formula & space group & system & experiment & theory & remark & result \\
\hline
In5AlP2As4 & P3m1 & Ti substituting for In (site 2 of 5), 5% Ti & - & DFT (r2SCAN) & - & total spin magnetic moment of the cell 1 Bohr magnetons; maximum spin magnetic moment on a single atom 0.816 Bohr magnetons \\
Au$_3$In$_2$Sb & Cmcm, No. 63 & (010) surface, 7.4 Å film & - & DFT (PBEsol) & - & work function Φ 4.24 eV \\
La$_3$Y$_5$S$_8$ & R$\bar{3}$m, No. 166 & neutral La vacancy defect, 32-atom cell & - & BEEF-vdW & - & electronic density of states near the Fermi level (within about 0.4 eV) 0.475 states/eV per atom \\
CuAlTe$_2$ & Fdd2, No. 43 & - & CuAlTe2 (chalcopyrite, I-42d): band gap 2.06 eV (300 K) & hybrid DFT (HSE06) & - & calculated VBM–CBM gap 2.20 eV \\
La$_7$Pt$_2$Te$_2$ & Imm2, No. 44 & K substitutional on La (3-fold site), 1 in 21 & - & hybrid DFT (HSE06) & - & substitutional energy 1.32 eV \\
CuInSn$_2$ & P4/mmm, No. 123 & - & - & PET-OMat-S (machine-learned potential) & - & formation enthalpy 0.05 eV atom⁻¹ \\
Mg$_5$HfAu$_6$ & P$\bar{1}$, No. 2 & neutral Hf-on-Mg antisite (site 1 of 3), 24-atom cell, from the pure elements & - & DFT (r2SCAN) & - & E$_{form}$ 0.55 eV \\
ZrTiSn & P4/nmm, No. 129 & (001) surface, 7.7 Å film & - & HSE12 & doubtful: it includes the strain energy of another functional's geometry & E$_{surf}$ 1.25 J/m^2 \\
Fe$_6$Co$_5$Pt & P$\bar{3}$m1, No. 164 & - & - & DFT (r2SCAN) & - & electronic density of states near the Fermi level (within about 0.4 eV) 0.614 states/eV per atom; DOS spin polarization near E$_F$ -55.57 %; maximum spin magnetic moment on a single atom 3.184 Bohr magnetons \\
Ba$_3$PbCu$_4$Te$_8$ & I4mm, No. 107 & - & - & hybrid DFT (HSE06) & doubtful: it includes the strain energy of another functional's geometry & formation enthalpy -0.86 eV atom⁻¹ \\
ScPd$_4$Ga$_2$Al & R$\bar{3}$m, No. 166 & (10$\bar{1}$0) surface, 6.3 Å film & - & hybrid DFT (HSE06) & - & calculated VBM–CBM gap 0.00 eV \\
Y$_5$Sc$_3$ & P4mm, No. 99 & neutral interstitial Sc, 32-atom cell & - & AM05 & - & electronic density of states near the Fermi level (within about 0.4 eV) 1.708 states/eV per atom \\
MoFe2Pt3 & P4/mmm & - & - & DFT (PBEsol) & - & net spin moment 1.09 μB per atom \\
Sc$_4$Sb$_3$Se & Cmmm, No. 65 & Nb substitutional on Sb (site 1 of 2), 1 in 12 & - & r2SCAN+SOC & doubtful: it includes the strain energy of another functional's geometry & substitutional energy 4.65 eV \\
Ta$_5$TiC$_5$Si & Cm, No. 8 & neutral H interstitial, 36-atom cell & - & DFT (r2SCAN) & - & electronic density of states near the Fermi level (within about 0.4 eV) 0.312 states/eV per atom \\
BeHgS2 & Pmn21 & (100) surface, 3.7 Å film & - & PET-OMat-S (machine-learned potential) & - & E$_{surf}$ 0.16 J/m^2 \\
VOF2 & P1 & Fe substituting for V (site 4 of 4), 1 in 12 & - & DFT (PBEsol) & doubtful: the cell isn't fully relaxed & calculated energy of the lowest unoccupied state relative to the highest occupied state 0.000 eV \\
MgIn2 & I4/mmm & neutral Mg vacancy, 27-atom cell & - & DFT (PBEsol) & - & mean outward NN displacement Δr around the defect -0.049 Å; max. displacement of host atoms 0.051 Å \\
LaAlGe & - & (110) film, about 8 Å thick & - & DFT (PBEsol) & - & lattice parameter a 6.099 Å; unit-cell parameter b 14.78 Å; mean nearest-neighbour distance 2.688 Å; thickness excluding van der Waals radii 5.988 Å \\
Ba3MnSb2O6 & P-3m1 & (10-10) surface, 15.0 Å film & - & DFT (PBEsol) & - & net spin moment 0.34 μB per atom \\
NbIrNi$_4$ & F$\bar{4}$3m, No. 216 & neutral Ir-on-Nb antisite, 24-atom cell, from the pure elements & - & MACE-MPA-0 (machine-learned potential) & - & E$_{form}$ 2.49 eV \\
WAg & Cmme & (110) surface, 10.3 Å film & - & WC & - & work function Φ 4.46 eV \\
Sr$_2$AgAuO$_4$ & C2/m, No. 12 & Ca substitutional on Sr, 1 in 6 & - & optB88-vdW & doubtful: it includes the strain energy of another functional's geometry & substitutional energy -0.16 eV \\
SrIrGe$_3$ & I4mm, No. 107 & (100) surface, 8.9 Å film & - & DFT (r2SCAN) & - & work function Φ 3.97 eV \\